HSE06 gives arsenic vacancy near the Al2O3/In0.5Ga0.5As(110) interface (7.1 Å into the In0.5Ga0.5As from interface 1, the upper (110) face of In0.5Ga0.5As against Al2O3, at a site bonded to 2 Ga + 2 In) (remark: one site in one model; one charge is only metastable; includes a wider rearrangement of the stack; this method missed its lab check; includes rebonding) a vertical trap level above E_V of In0.5Ga0.5As, charge state -1 → -2 of 1.33 eV, an E_relax after vertical transition (-1 → -2) of 0.19 eV and a configuration coordinate displacement ΔQ for the -1/-2 transition of 14.6 amu^½ Å.